First-principles data

- tetragonal AgPtF4 (I4/mcm, #140): HSE06 calculated band gap 1.43 eV
- trigonal CsNaCeCl6 (P-31c, #163): HSE06 calculated band gap 3.34 eV
- orthorhombic Eu3NbN4 (Fmm2, #42): HSE06 calculated band gap 0.00 eV
- hexagonal TlMo3Te3 (P6_3/m, #176): r²SCAN+rVV10 calculated band gap 0.00 eV
- Ba2CrO3F (P4/nmm): HSE06 calculated band gap 3.97 eV
- monoclinic KNaZnH4 (P2_1/m, #11): HSE06 calculated band gap 5.23 eV
- monoclinic AgAuSn4 (P2/m, #10): r²SCAN calculated band gap 0.00 eV
- monoclinic C5H5BBrF4N (C2/c, #15): r²SCAN+rVV10 calculated band gap 3.93 eV